Calculated properties

crystal	case	theory	remark	result
As2Se3 in non-crystalline form	one CO2 molecule, at one cell's bottleneck, centred 1.46 Å from the nearest atom of the undisturbed glass, closest contact C to Se 2.87 Å, at the transition state	r2SCAN+rVV10	a learned potential made the glass; a lower path may be missing; the top is approximate, as no saddle converged	atoms-in-molecules (AIM) net molecular charge -0.11 e; r_max (longest bond in the molecule) 1.171 Å; greatest distance moved by any atom of the glass 1.46 Å; strain energy stored in the glass 0.95 eV
amorphous Si30B8O72 (borosilicate glass, 4 B : 15 Si)	one NH3 molecule, at one cell's lowest site, centred 2.08 Å from the nearest atom of the undisturbed glass, closest contact N to B 1.64 Å, at rest	r2SCAN+rVV10	the glass is a bond-switching model	atoms-in-molecules (AIM) net molecular charge 0.07 e; r_max (longest bond in the molecule) 1.029 Å; greatest distance moved by any atom of the glass 0.38 Å; strain energy stored in the glass 1.37 eV
Ta3N5 in non-crystalline form	one N2 molecule, at one cell's lowest site, centred 2.73 Å from the nearest atom of the undisturbed glass, closest contact N to Ta 2.56 Å, at rest	r2SCAN+rVV10	a learned potential made the glass; for the intact gas, which may also react with the glass	atoms-in-molecules (AIM) net molecular charge -0.10 e; molecular bond length 1.114 Å; greatest distance moved by any atom of the glass 0.10 Å; strain energy stored in the glass 0.09 eV
amorphous InGaZnO4	one N2 molecule, at one cell's bottleneck, in a ring of 4 Ga, 1 In, 1 Zn and 6 O atoms, centred 1.24 Å from the nearest atom of the undisturbed glass, closest contact N to O 2.04 Å, at the transition state	r2SCAN+rVV10	a learned potential made the glass; bonds of the glass change; a lower path may be missing	atoms-in-molecules (AIM) net molecular charge -0.18 e; molecular bond length 1.120 Å; greatest distance moved by any atom of the glass 1.30 Å; strain energy stored in the glass 3.14 eV
amorphous Zr2Al2O7	one N2 molecule, at one cell's bottleneck, centred 1.51 Å from the nearest atom of the undisturbed glass, closest contact N to O 2.17 Å, at the transition state	r2SCAN+rVV10	a learned potential made the glass; bonds of the glass change; for the intact gas, which may also react with the glass; the gas is partly an ion, which semilocal DFT favours; a lower path may be missing	atoms-in-molecules (AIM) net molecular charge -0.31 e; molecular bond length 1.125 Å; greatest distance moved by any atom of the glass 0.93 Å; strain energy stored in the glass 3.04 eV
amorphous SiOₓ with x = 1.5 (modelled as Si44O66)	one NH3 molecule, at one cell's lowest site, centred 2.34 Å from the nearest atom of the undisturbed glass, closest contact N to Si 2.04 Å, at rest	r2SCAN+rVV10	the glass is a bond-switching model	atoms-in-molecules (AIM) net molecular charge 0.04 e; r_max (longest bond in the molecule) 1.025 Å; greatest distance moved by any atom of the glass 0.25 Å; strain energy stored in the glass 0.69 eV
amorphous SiO2 structure of typical density obtained via bond-switching moves	one Cl2 molecule, at one cell's bottleneck, in a ring of 7 Si and 7 O atoms, centred 2.54 Å from the nearest atom of the undisturbed glass, closest contact Cl to O 2.61 Å, at the transition state	r2SCAN+rVV10	the glass is a bond-switching model	atoms-in-molecules (AIM) net molecular charge 0.01 e; molecular bond length 1.970 Å; greatest distance moved by any atom of the glass 0.43 Å; strain energy stored in the glass 0.57 eV
GeSe in non-crystalline form	one H2O molecule, at one cell's lowest site, centred 2.92 Å from the nearest atom of the undisturbed glass, closest contact H to Se 2.56 Å, at rest	r2SCAN+rVV10	a learned potential made the glass	atoms-in-molecules (AIM) net molecular charge -0.05 e; r_max (longest bond in the molecule) 0.976 Å; greatest distance moved by any atom of the glass 0.29 Å; strain energy stored in the glass 0.10 eV